Simulation summary

Calculations on a defect pair of O-site C and Hf-site W in m-hafnia (charge -2, spin 1, on the O site with 4 Hf at a mean 2.20 Å, about C1 symmetry, nucleus: Hf with 6 O at 2.08 to 2.27 Å and 1 C at 2.16 Å, 3.26 Å from the atom with the most spin) with PBEsol on HSE06 geometries yield a net spin on the atom (in its Voronoi cell) of 0.035 electrons.
Calculations on Pd on Si's site in 4H-SiC in P63mc (4H polytype, charge -1, spin 3/2, on the hexagonal site of Si, about C3v symmetry, nucleus: Si with 4 C at 1.87 to 1.89 Å, 6.18 Å from the atom with the most spin, mean of 3 alike) with HSE06 yield a net spin on the atom (in its Voronoi cell) of 0.004 electrons and a net p spin on the atom (in its PAW sphere) of 0.002 electrons.